[harmonic transition-state theory on r2SCAN+rVV10//rev-vdW-DF2] reaction Rh(acac)(CO)2* + O* → Rh(CO)2* + CH3C(O)2CHC(CH3)O* on Rh(211) precovered with 7.9 O per nm², 1.78 nm² cell, acac: acetylacetonate (remark: the same calculation in rev-vdW-DF2 missed its lab check on clean surfaces' barriers; the surface itself rearranges; the layer rearranges into a higher form than its reference, and a lower one may exist; the barrier may be too low, as DFT didn't follow the whole path; DFT didn't follow the whole path; the slab's lower magnetic state isn't used; may be too fast, as any rise to the separated fragments isn't counted): 200 °C forward rate constant per site at unit coverages, log10(k/s⁻¹) = 1.1, 300 °C forward rate constant per site at unit coverages, log10(k/s⁻¹) = 2.9, 400 °C forward rate constant per site at unit coverages, log10(k/s⁻¹) = 4.2
[r2SCAN on r2SCAN+rVV10 geometries] organosilicate glass (SiCOH) with CH3/Si = 1 (Si22C22O33H66 model), one Kr atom, bottleneck geometry for a single cell: centre to nearest atom of the empty glass 1.75 Å, shortest guest–glass separation Kr···H 2.79 Å (remark: not checked against measurements; the glass is a bond-switching model; the barrier is only a lower bound for its path; one of the path's saddles is unconfirmed, so the barrier may be too low): energy barrier for permeation from the gas phase to the highest saddle point on the most favourable path through the glass = 0.50 eV, E_a for diffusion (highest transition state on the easiest route through the glass vs. the most stable site) = 0.44 eV